(10-10)-oriented hexagonal AsCu3 surface (#185) by the study of adsorption in HSE06+D4 (starting from r²SCAN's structures) → S adsorption energy (HSE06+D4) -0.93 eV